| Formula | Symmetry | System | Method | Remark | Magnetic moment [μB/atom] |
|---|---|---|---|---|---|
| triclinic FePdNi₃ | P1̄, no. 2 | - | PBEsol | - | 1.00 |
| tetragonal MnFeSn₄ | I422, no. 97 | (100) face, 9.7 Å film | HISS | - | 1.08 |
| B2 SmTl | - | - | PBEsol+SOC | - | 2.94 |
| monoclinic Fe₄RuCo₄Ni | Pm, no. 6 | - | PBEsol+SOC | doubtful | 1.84 |
| Fe2CoNi3 | P-3m1 | (10-10) surface, 4.3 Å film | r2SCAN | - | 1.70 |
| monoclinic Fe₂Co₂Al₇ | C2/m, no. 12 | - | HSE06 | - | 0.54 |
| rhombohedral CrAlF₆ | R3̄, no. 148 | (112̄0) face, 12.4 Å film | LDA | - | 0.38 |
| trigonal Ba₂TiMnSe₆ | P3̄m1, no. 164 | (101̄0) face, 6.0 Å film | PBEsol | not the ground state | 0.28 |
| rhombohedral La₂FePdO₆ | R3̄, no. 148 | (112̄0) face, 11.3 Å film | HSE06 | not the ground state | 0.40 |
| orthorhombic HfTiV₂O₈ | Cmmm, no. 65 | - | r2SCAN | - | 0.17 |
| tetragonal Zr₄CrZn₃ | P4/mmm, no. 123 | (110) face, 11.6 Å film | LDA | - | 0.11 |
| tetragonal Co₅Si | P4/mmm, no. 123 | (101) face, 9.9 Å film | mBEEF | - | 1.23 |
| trigonal Rb₂LiTiCl₆ | P3̄m1, no. 164 | - | PBEsol+SOC | - | 0.10 |
| Hf2ZrCo3 | P4/mmm | - | HSE12s | doubtful | 0.50 |
| RhCoNiAl3 | P4mm | (110) surface, 6.2 Å film | BEEF-vdW | - | 0.02 |
| tetragonal VGeSb | P4/nmm, no. 129 | (100) face, 5.4 Å film | HSE06 | - | 0.47 |
| tetragonal Fe₄Pt₃Ni | P4/mmm, no. 123 | (110) face, 7.5 Å film | LDA | - | 1.67 |
| HfNi8 | I4/mmm | (110) surface, 10.7 Å film | rev-vdW-DF2 | - | 0.23 |
| rhombohedral PdNiF₂ | R3̄m, no. 166 | - | r2SCAN | - | 0.46 |
| monoclinic CoCu₅Al₄ | C2/m, no. 12 | - | BEEF-vdW | - | 0.11 |
| cubic VPd₃ | Pm3̄m, no. 221 | (111) face, 6.6 Å film | HSE06 | - | 0.57 |
| tetragonal Rb₂VCl₄Br₂ | I4/mmm, no. 139 | (100) face, 10.6 Å film | PBEsol | - | 0.11 |
| Ni₅Ge | - | (100) surface slab, about 11 Å thick, with Pd for the outermost Ni | PBEsol | - | 0.15 |
| tetragonal Cr₈Ru | I4/mmm, no. 139 | (110) face, 6.0 Å film | r2SCAN | doubtful | 0.19 |
| rhombohedral Ni₃Fe | R3̄m, no. 166 | (112̄0) face, 6.2 Å film | PBEsol | - | 1.19 |
| trigonal Mn₂AlO₆ | P3̄1m, no. 162 | (101̄0) face, 12.2 Å film | r2SCAN | - | 0.56 |
| orthorhombic Fe₅B₂ | Cmmm, no. 65 | (100) face, 5.8 Å film | HSE06 | - | 2.06 |
| Y3FeAg | - | (010) film, about 8 Å thick (on the ordered crystal's own axes), with Au for the outermost Ag | optPBE-vdW | - | 0.02 |
| monoclinic Ba₂SnPbOs₂O₁₂ | C2, no. 5 | - | PBEsol | - | 0.10 |
| Zr3Mn3Ge2Si | P-62m | (10-10) surface, 11.3 Å film | HSEsol | - | 0.98 |
| Mg2Er | P63/mmc | - | r2SCAN | - | 0.95 |
| tetragonal MnO | P4₂/mmc, no. 131 | - | r2SCAN | - | 1.88 |